First-principles data

amorphous Si52H25C23 at 2.187 g/cm³ by r²SCAN+rVV10 (remark: a learned potential made the glass) → Young's modulus (Y) 113 GPa, average bond length 2.073 angstrom, per-atom formation energy 0.149 eV atom⁻¹, pressure (p) -1.3 GPa
amorphous Si91O9 at 2.405 g/cm³ by r²SCAN+rVV10 (remark: a learned potential made the glass) → Young's modulus (Y) 118 GPa, average bond length 2.276 angstrom, per-atom formation energy -0.122 eV atom⁻¹, pressure (p) 2.2 GPa
amorphous Si58C22O8H12 (at.%, 2.474 g/cc) by r²SCAN+rVV10 (remark: a learned potential made the glass) → Young's modulus (Y) 152 GPa, average bond length 2.050 angstrom, per-atom formation energy -0.162 eV atom⁻¹, pressure (p) -1.1 GPa
amorphous Si65C35 at 2.462 g/cm³ by r²SCAN+rVV10 (remark: a learned potential made the glass) → Young's modulus (Y) 170 GPa, average bond length 2.067 angstrom, per-atom formation energy 0.272 eV atom⁻¹, pressure (p) -5.9 GPa
amorphous Si44C28N28 (at.%, 2.379 g/cc) by r²SCAN+rVV10 (remark: a learned potential made the glass) → Young's modulus (Y) 173 GPa, average bond length 1.833 angstrom, per-atom formation energy -0.207 eV atom⁻¹, pressure (p) -5.6 GPa
amorphous Si57C43 (at.%, 2.411 g/cc) by r²SCAN+rVV10 (remark: a learned potential made the glass) → Young's modulus (Y) 182 GPa, average bond length 1.992 angstrom, per-atom formation energy 0.301 eV atom⁻¹, pressure (p) -7.2 GPa
amorphous N38H32Si30 (2.204 g/cc) by r²SCAN+rVV10 (remark: a learned potential made the glass) → Young's modulus (Y) 98.5 GPa, average bond length 1.742 angstrom, per-atom formation energy -0.730 eV atom⁻¹, pressure (p) 0.084 GPa
amorphous Si44H39N17 at 2.139 g/cm³ by r²SCAN+rVV10 (remark: a learned potential made the glass) → Young's modulus (Y) 82.7 GPa, average bond length 2.020 angstrom, per-atom formation energy -0.213 eV atom⁻¹, pressure (p) 3.9 GPa
amorphous Si74B7C10N9 (at.%, 2.233 g/cc) by r²SCAN+rVV10 (remark: a learned potential made the glass) → Young's modulus (Y) 122 GPa, average bond length 2.177 angstrom, per-atom formation energy 0.152 eV atom⁻¹, pressure (p) -4.3 GPa
amorphous Si43H32N25 at 2.305 g/cm³ by r²SCAN+rVV10 (remark: a learned potential made the glass) → Young's modulus (Y) 109 GPa, average bond length 1.924 angstrom, per-atom formation energy -0.389 eV atom⁻¹, pressure (p) 2.6 GPa
amorphous Si57N43 (at.%, 2.510 g/cc) by r²SCAN+rVV10 (remark: a learned potential made the glass) → Young's modulus (Y) 166 GPa, CN_avg 3.51, average bond length 1.927 angstrom, per-atom formation energy -0.659 eV atom⁻¹, pressure (p) -5.0 GPa
amorphous C33H27Si27N13 (2.168 g/cc) by r²SCAN+rVV10 (remark: a learned potential made the glass) → Young's modulus (Y) 126 GPa, CN_avg 3.58, average bond length 1.803 angstrom, per-atom formation energy -0.0858 eV atom⁻¹, pressure (p) -0.89 GPa
amorphous C54Si36H10 (2.649 g/cc) by r²SCAN+rVV10 (remark: a learned potential made the glass) → Young's modulus (Y) 260 GPa, average bond length 1.853 angstrom, per-atom formation energy 0.259 eV atom⁻¹, pressure (p) -4.1 GPa
amorphous Si36N28C20H16 at 2.019 g/cm³ by r²SCAN+rVV10 (remark: a learned potential made the glass) → Young's modulus (Y) 116 GPa, average bond length 1.809 angstrom, per-atom formation energy -0.368 eV atom⁻¹, pressure (p) -3.2 GPa
amorphous Si55H37N8 at 2.044 g/cm³ by r²SCAN+rVV10 (remark: a learned potential made the glass) → Young's modulus (Y) 71.9 GPa, CN_avg 3.86, average bond length 2.218 angstrom, per-atom formation energy 0.0253 eV atom⁻¹, pressure (p) 2.6 GPa
amorphous Si72N28 (at.%, 2.428 g/cc) by r²SCAN+rVV10 (remark: a learned potential made the glass) → Young's modulus (Y) 138 GPa, CN_avg 3.69, average bond length 2.102 angstrom, per-atom formation energy -0.311 eV atom⁻¹, pressure (p) -3.0 GPa
amorphous B52Si37H11 (2.140 g/cc) by r²SCAN+rVV10 (remark: a learned potential made the glass) → Young's modulus (Y) 136 GPa, CN_avg 5.09, average bond length 1.983 angstrom, per-atom formation energy 0.211 eV atom⁻¹, pressure (p) -1.9 GPa
amorphous C56H26B10N8 (2.600 g/cc) by r²SCAN+rVV10 (remark: a learned potential made the glass) → Young's modulus (Y) 388 GPa, CN_avg 3.53, average bond length 1.497 angstrom, per-atom formation energy 0.227 eV atom⁻¹, pressure (p) 20 GPa
amorphous C50H50 (2.229 g/cc) by r²SCAN+rVV10 (remark: a learned potential made the glass) → Young's modulus (Y) 257 GPa, CN_avg 3.78, average bond length 1.495 angstrom, per-atom formation energy 0.181 eV atom⁻¹, pressure (p) 30 GPa
amorphous Si44C56 (at.%, 2.722 g/cc) by r²SCAN+rVV10 (remark: a learned potential made the glass) → Young's modulus (Y) 278 GPa, average bond length 1.885 angstrom, per-atom formation energy 0.292 eV atom⁻¹, pressure (p) -9.0 GPa
amorphous Si54B14N32 (at.%, 2.253 g/cc) by r²SCAN+rVV10 (remark: a learned potential made the glass) → Young's modulus (Y) 128 GPa, average bond length 1.970 angstrom, per-atom formation energy -0.393 eV atom⁻¹, pressure (p) -3.0 GPa
amorphous H44Si27C24N5 (2.142 g/cc) by r²SCAN+rVV10 (remark: a learned potential made the glass) → Young's modulus (Y) 123 GPa, average bond length 1.861 angstrom, per-atom formation energy -0.136 eV atom⁻¹, pressure (p) 2.2 GPa
amorphous H30Si30N21C19 (1.930 g/cc) by r²SCAN+rVV10 (remark: a learned potential made the glass) → Young's modulus (Y) 97.2 GPa, average bond length 1.818 angstrom, per-atom formation energy -0.361 eV atom⁻¹, pressure (p) -2.9 GPa
amorphous B56H33Si11 (1.923 g/cc) by r²SCAN+rVV10 (remark: a learned potential made the glass) → Young's modulus (Y) 127 GPa, CN_avg 5.76, average bond length 1.841 angstrom, per-atom formation energy 0.101 eV atom⁻¹, pressure (p) 5.4 GPa